Calculated properties

With r2SCAN with spin–orbit coupling, we obtain for p-type transport in Bi<sub>2</sub>S<sub>3</sub> (bismuth sulfide) (C2/m) (remark: The undoped crystal's own electrons and holes change the coefficient by 10 μV/K or more up to 10¹⁹ per cm³ at 600 K and up to 10²⁰ at 900 K, and the second set's often at heavier doping and lower temperature too. Those values, of which some even have their sign reversed, hang on the gap, and on giving electrons and holes the same relaxation time. r2SCAN usually makes a gap too narrow. HSE06 gives these bands a gap of 0.62 eV) a peak relaxation-time-normalized power factor at 900 K of 28 ×10¹⁰ W/(m K² s). With HSE06 with spin–orbit coupling, we obtain for p-type transport in CsS<sub>3</sub> (cesium sulfide) (P-1) a peak relaxation-time-normalized power factor at 900 K of 7.6 ×10¹⁰ W/(m K² s). With HSE06 with spin–orbit coupling, we obtain for p-type transport in Sr<sub>2</sub>InGaS<sub>5</sub> (strontium indium gallium sulfide) (Cmc2<sub>1</sub>) a peak relaxation-time-normalized power factor at 300 K of 9.3 ×10¹⁰ W/(m K² s), a peak relaxation-time-normalized power factor at 600 K of 23 ×10¹⁰ W/(m K² s) and a peak relaxation-time-normalized power factor at 900 K of 32 ×10¹⁰ W/(m K² s). Calculations on p-type transport in ZrSnTe<sub>4</sub> (zirconium tin telluride) (Cmc2<sub>1</sub>) with r2SCAN with spin–orbit coupling (remark: The undoped crystal's own electrons and holes change the coefficient by 10 μV/K or more up to 10¹⁹ per cm³ at 600 K and up to 10²⁰ at 900 K, and the second set's often at heavier doping and lower temperature too. Those values hang on the gap, and on giving electrons and holes the same relaxation time. r2SCAN usually makes a gap too narrow. HSE06 gives these bands a gap of 0.50 eV) yield a maximum PF/τ at 900 K with a Seebeck coefficient of at least 100 μV/K in magnitude of 13 ×10¹⁰ W/(m K² s). With HSE06 with spin–orbit coupling, we obtain for p-type transport in 4H-Ge a peak relaxation-time-normalized power factor at 300 K of 3.5 ×10¹⁰ W/(m K² s), a peak relaxation-time-normalized power factor at 600 K of 12 ×10¹⁰ W/(m K² s) and a peak relaxation-time-normalized power factor at 900 K of 25 ×10¹⁰ W/(m K² s). Calculations on electrons as charge carriers in Ba<sub>5</sub>Hf<sub>4</sub>S<sub>13</sub> (barium hafnium sulfide) (I4/mmm) with HSE06 with spin–orbit coupling yield a peak relaxation-time-normalized power factor at 300 K of 5.0 ×10¹⁰ W/(m K² s), a peak relaxation-time-normalized power factor at 600 K of 11 ×10¹⁰ W/(m K² s) and a peak relaxation-time-normalized power factor at 900 K of 19 ×10¹⁰ W/(m K² s). Calculations on p-type transport in orthorhombic KClO<sub>4</sub> with r2SCAN with spin–orbit coupling (remark: The holes are so heavy that they may hop rather than move in bands, which the calculation assumes) yield a peak relaxation-time-normalized power factor at 300 K of 9.7 ×10¹⁰ W/(m K² s), a peak relaxation-time-normalized power factor at 600 K of 9.9 ×10¹⁰ W/(m K² s) and a peak relaxation-time-normalized power factor at 900 K of 9.1 ×10¹⁰ W/(m K² s). With r2SCAN with spin–orbit coupling, we obtain for p-type transport in layered Li<sub>2</sub>Ti<sub>3</sub>O<sub>7</sub> (remark: The holes are so heavy that they may hop rather than move in bands, which the calculation assumes) a peak relaxation-time-normalized power factor at 900 K of 14 ×10¹⁰ W/(m K² s). Calculations on holes in Ge3As2Te6 (R-3m) with r2SCAN with spin–orbit coupling (remark: The undoped crystal's own electrons and holes change the coefficient by 10 μV/K or more up to 10¹⁸ per cm³ at 300 K, up to 10¹⁹ at 600 K and up to 10²⁰ at 900 K, and the second set's often at heavier doping and lower temperature too. Those values hang on the gap, and on giving electrons and holes the same relaxation time. r2SCAN usually makes a gap too narrow) yield a peak relaxation-time-normalized power factor at 300 K of 31 ×10¹⁰ W/(m K² s), a peak relaxation-time-normalized power factor at 600 K of 68 ×10¹⁰ W/(m K² s) and a peak relaxation-time-normalized power factor at 900 K of 88 ×10¹⁰ W/(m K² s). Calculations on p-type transport in RbCdAuS<sub>2</sub> (rubidium cadmium gold sulfide) (Pcca) with HSE06 with spin–orbit coupling yield a maximum PF/τ at 600 K with a Seebeck coefficient of at least 100 μV/K in magnitude of 13 ×10¹⁰ W/(m K² s). With r2SCAN with spin–orbit coupling, we obtain for electrons as charge carriers in foordite SnNb<sub>2</sub>O<sub>6</sub> a peak relaxation-time-normalized power factor at 900 K of 27 ×10¹⁰ W/(m K² s). Calculations on electrons as charge carriers in Ca<sub>2</sub>(BO<sub>3</sub>)Cl (P2<sub>1</sub>/c) with HSE06 with spin–orbit coupling yield a maximum PF/τ at 600 K with a Seebeck coefficient of at least 100 μV/K in magnitude of 8.1 ×10¹⁰ W/(m K² s). With HSE06 with spin–orbit coupling, we obtain for electrons as charge carriers in SrPd<sub>3</sub>O<sub>4</sub> (strontium palladium oxide) (Pm-3n) a peak relaxation-time-normalized power factor at 300 K of 2.8 ×10¹⁰ W/(m K² s), a peak relaxation-time-normalized power factor at 600 K of 7.6 ×10¹⁰ W/(m K² s) and a peak relaxation-time-normalized power factor at 900 K of 13 ×10¹⁰ W/(m K² s). With HSE06 with spin–orbit coupling, we obtain for electrons as charge carriers in La(SeO<sub>3</sub>)F (P2<sub>1</sub>/m) a peak relaxation-time-normalized power factor at 300 K of 12 ×10¹⁰ W/(m K² s), a peak relaxation-time-normalized power factor at 600 K of 28 ×10¹⁰ W/(m K² s) and a peak relaxation-time-normalized power factor at 900 K of 39 ×10¹⁰ W/(m K² s). Calculations on electrons as charge carriers in Sn<sub>3</sub>As<sub>2</sub>Te<sub>2</sub>S<sub>4</sub> (R-3m) with r2SCAN with spin–orbit coupling (remark: The undoped crystal's own electrons and holes change the coefficient by 10 μV/K or more up to 10¹⁸ per cm³ at 300 K, up to 10¹⁹ at 600 K and up to 10²⁰ at 900 K, and the second set's often at heavier doping and lower temperature too. Those values, of which some even have their sign reversed, hang on the gap, and on giving electrons and holes the same relaxation time. r2SCAN usually makes a gap too narrow. HSE06 gives these bands a gap of 0.18 eV) yield a peak relaxation-time-normalized power factor at 300 K of 10 ×10¹⁰ W/(m K² s), a peak relaxation-time-normalized power factor at 600 K of 32 ×10¹⁰ W/(m K² s) and a peak relaxation-time-normalized power factor at 900 K of 53 ×10¹⁰ W/(m K² s). Calculations on electrons as charge carriers in InS (indium sulfide) (P6<sub>3</sub>/mmc) with HSE06 with spin–orbit coupling yield a peak relaxation-time-normalized power factor at 300 K of 4.4 ×10¹⁰ W/(m K² s), a peak relaxation-time-normalized power factor at 600 K of 16 ×10¹⁰ W/(m K² s) and a peak relaxation-time-normalized power factor at 900 K of 34 ×10¹⁰ W/(m K² s).